Computed values

an isolated pair of neutral Ne and In atoms, lowest electronic state found, positive if the In end is positive; scalar-relativistic r²SCAN; dipole at 1.8 Å internuclear separation -2.41 D; dipole at 2 Å internuclear separation -1.86 D; dipole at 2.2 Å internuclear separation -1.36 D; dipole at 2.4 Å internuclear separation -0.96 D; dipole at 2.6 Å internuclear separation -0.66 D; dipole at 2.8 Å internuclear separation -0.44 D
the reaction MoCl4(g) + 4 SiH3N(CH3)2(g) → MoSi2(s) + 4 HN(CH3)2(g) + 2 SiCl2(g) + 4 H2(g); CCSD(T) with measured sublimation enthalpies and rev-vdW-DF2's formation energy of the solid; ΔHr at 298 K -1.26 eV
IrH(CO)4 + AlCl3 → IrCl(CO)4 + AlHCl2 (gas-phase ligand exchange); ωB97X-D3(BJ); entropy of reaction at 298 K and 1 bar 8.9 J/(mol K); reaction zero-point energy change ΔE_ZPE -5.0 kJ/mol
one Fe atom on suspended single-layer 1T-PtS2 with a closest-spaced pair of V_S, one per face; HSE06+rVV10 on r²SCAN+rVV10 geometries (remark: the same calculation in r2SCAN+rVV10 missed its lab check; the empty opening is metastable; a lower state that displaces an atom of the sheet isn't counted); Eb at the lowest-energy site, relative to the free atom (positive = bound) 4.06 eV; lowest-energy-site energy with respect to an adatom on the pristine monolayer -2.47 eV
bond cleavage in NH3* yielding NH2* and H* on the (0001) facet of Ru after preadsorption of 1.9 C5H4Et per nm², surface cell area 1.59 nm²; optB88-vdW//rev-vdW-DF2 (remark: the same calculation in rev-vdW-DF2 missed its lab check on clean surfaces' barriers; the clean surface's cell may differ in width); ΔETS relative to the clean surface (gas-phase reference for both) 0.23 eV
SiF4 adsorbed on hydroxylated monoclinic HfO2(-111), with 2.3 terminal OH and 2.3 bridging OH per nm², coverage 0.76 per nm², intact; r²SCAN+rVV10; shortest interfacial F-Hf bond, adsorbate F to substrate Hf 2.16 Å; shortest interfacial Si-O bond, adsorbate Si to substrate O 1.79 Å; shortest O-H···F hydrogen bond length, from surface H to acceptor F 1.63 Å; largest adsorption-induced change in Si-F bond length 0.232 Å
perovskite-type CaTiO3 in which zirconium replaces 3 of the titanium atoms in 8 formula units, one quasirandom arrangement, vanishing stress tensor, sp. gr. P1; DD-PBE0 on r²SCAN+rVV10 geometries (remark: not checked against measurements); calculated VBM–CBM gap 4.32 eV
fluorinated bixbyite In2O3(111) with 3.4 F/nm², reaction In* + 3 F* + 2 CO(g) → In vacancy + InF3(CO)2(g) at a top In atom (originally bonded to 3 O and 3 F), 1.78 nm² surface cell; r²SCAN+rVV10 (remark: not checked against measurements); total reaction energy per atom removed 5.63 eV
gas-phase dissociation GeF4(PMe3)⁻ (in loosely held pieces) → GeF3(PMe3)⁻ (as loosely held pieces) + F; ωB97M-V//ωB97X-D3(BJ) (remark: not checked against measurements); energy change on dissociation at 0 K 2.82 eV
Al on Ga's site with added F near the interface of amorphous SiO2 on amorphous InGaZnO4 (model 2), 4.1 Å into the amorphous InGaZnO4 from interface 1; r²SCAN (remark: one site in one model; a metastable level in HSE06; the glass itself may hold the carrier; includes a wider rearrangement of the stack; the same calculation in HSE06 missed its lab check); defect level (+1/0) above EV of a-InGaZnO4 0.29 eV; defect level (0/-1) above EV of a-InGaZnO4 0.11 eV
the asymmetric 88° grain boundary (0 -1 1)/(2 3 -1) in δ-Ni2Si; RPBE (remark: not checked against measurements); specific grain boundary energy 0.54 J m⁻²
β-Si3N4, O_i–O_i center, charge 0, on the N site with 3 Si at 1.73 to 1.74 Å, atom: O with 2 Si at 1.58 to 1.83 Å, part of the defect; r²SCAN; net Bader charge on O in the ground state -1.60 e
Hf0.5Zr0.5O2:Ce (6.25 cat%) in the monoclinic P21/c phase, coherent with the (001) plane of the polar phase at 0% biaxial strain, in its own most stable orientation, one SQS supercell (Hf15Zr15Ce2O64); HSE06 on r²SCAN+rVV10 geometries (remark: not checked against measurements); calculated VBM–CBM gap (counting any defect levels) 4.17 eV
rutile TiO2, (101) film strained 25% of the way to the lattice of SnO2, space group P1, the ideal rutile cell's axes, single domain at 0 K and fixed strain; r²SCAN+rVV10 with PBEsol's Born charges and ε∞ (remark: this method missed its lab check; its symmetry isn't settled; undoped rutile TiO2 comes out much too soft); mean static relative permittivity 342; out-of-plane static dielectric constant 339; static relative permittivity along the a axis 261; static permittivity in the b direction 249; zero-frequency relative permittivity for E ∥ c 520
amorphous Al2O3 with 7.2 OH per nm², reaction C5H10F3OSi* + H* → C5H11F3OSi at a full inhibitor layer of (dimethylamino)dimethyl(3,3,3-trifluoropropyl)silane (bound by SiMe2(C2H4CF3)(NMe2) + H* → SiC5H10F3* + C2H7N; 1.8 per nm²), 1.11 nm² cell; transition-state theory on r²SCAN+rVV10 (remark: this method missed its lab check on layers' densities and losses; one patch of a glass that a learned potential made; the slab has a lower form); lg(r_net / s⁻¹) per site, competing pathways excluded, T = 150 °C -10.1; lg(r_net / s⁻¹) per site, competing pathways excluded, T = 250 °C -4.5; lg(r_net / s⁻¹) per site, competing pathways excluded, T = 350 °C -0.7; lg(r_net / s⁻¹) per site, competing pathways excluded, T = 450 °C 2.0
α-Ga2O3, Ti_i, at the chemical-potential limit giving the lowest formation energy, Δμ(Ti) = -3.44 eV (elemental reference); r²SCAN with HSE06 band edges (remark: a lower state may be missing; the guest may have taken a host atom's site; an unsure finite-size correction; not checked against measurements); formation energy in the +4 charge state with the Fermi level at the valence band maximum -9.35 eV; formation energy for EF in the middle of the band gap -0.07 eV